Calculated properties

Calculations on Mg3ZnSeSTe2 (space group Pmm2) (1 + 1 superlattice) with r²SCAN yield a V/N of 27.8 Å3/atom.
Calculations on LaYTa<sub>2</sub>O<sub>8</sub> (space group #8) (superlattice with a 2 + 2 repeat) with r²SCAN yield a V/N of 13.4 Å3/atom.
With HSE, we obtain for NiSiGe (space group #129) (superlattice with a 1 + 1 repeat) a V/N of 14.1 Å3/atom.
Calculations on BaPdRuSiGe (space group #21) (superlattice with a 1 + 1 repeat) with r²SCAN yield a V/N of 21.4 Å3/atom.